| Formula | System | Functional | Remark | Alloy formation energy referenced to the corresponding Hf2ZrSe6 and Hf2ZrS6 sheets [meV/atom] |
|---|---|---|---|---|
| ZrHf2Se4S2 | 2D form | r2SCAN | doubtful: the cell and its end members may not have kept one structure | -0.285 |
| ZrHf2SeS5 | 2D form | PBE | doubtful: it includes the strain energy of another functional's geometry | 1.252 |